Simulation summary

r2SCAN predicts that Hf5N4(100) (space group I4/m, tetragonal) (14.2 Å film) has a work function of 2.78 eV.

PBEsol gives ScNi2Sb(110) (space group Fm-3m, cubic) (8.7 Å film) a work function of 3.80 eV.